Simulation summary

iron [Fm3̄m] by PBEsol => B0 320 GPa; vs experiment: Fe (Im-3m): bulk modulus = 165 GPa
ZrMoWO8 [Cc] by PET-MAD-S 1.6 (machine-learned potential) => B0 94 GPa
Hf2ZnIn [P4/mmm] by LDA => B0 123 GPa
GaO [Immm] by MACE-MPA-0 (machine-learned potential) => B0 90 GPa
V₂MoAu [P4/mmm] by PBEsol => B0 214 GPa
KRb₅Au₂Br₄ [C2/m] by r2SCAN => B0 13 GPa
RbLiTe [P4/nmm] by HSE06 => B0 19 GPa
Sc₂Zr₂SeS₅ [Pm] by r2SCAN => B0 49 GPa
In₆GaN₇ [I4̄m2] by GFN1-xTB (tight binding) => B0 80 GPa
BaIn₄Bi₂ [P4₂/mnm] by PET-MAD-S 1.6 (machine-learned potential) => B0 30 GPa
YSc₂InC [P4/mmm] by HSE06 => B0 97 GPa
CoPtNi₃ [I4mm] by PBEsol => B0 240 GPa